{"formula": "YTiTaO₆", "sg": "P2₁/c", "xc": "r2SCAN", "volume [Å³/atom]": 11.7}
{"formula": "Rb₂GeI₂Br₂", "sg": "Fmm2", "case": "gap: HSE06, wavelength: 589, thickness: 500", "xc": "r2SCAN+rVV10 with independent particles and HSE06's gap, where absorption reaches 1 per μm", "photon energy at which absorption reaches 1 per μm [eV]": 1.74}
{"formula": "LiTcO₄", "sg": "Fd3̄m", "xc": "r2SCAN", "remark": "without LO-TO splitting", "highest zone-center phonon [cm-1]": 968}
{"formula": "Ca2NH", "sg": "Fd-3m", "xc": "r2SCAN", "least direct gap in r2SCAN, from whose bands the model starts [eV]": 1.99}
{"formula": "Na₄SrP₂", "sg": "R3̄m", "xc": "DD-RSH-CAM with spin-orbit coupling", "calculated band gap [eV]": 1.79}
{"formula": "Hg₂NbCl₇", "sg": "Cm", "xc": "r2SCAN+rVV10", "magnetic moment [μB/atom]": 0.00}
{"formula": "K₂AgAuTe₂", "sg": "P2/m", "xc": "r2SCAN+rVV10", "static dielectric constant": 9.4}
{"formula": "CsI₃", "sg": "Pnma", "xc": "r2SCAN+rVV10", "magnetic moment [μB/atom]": 0.00}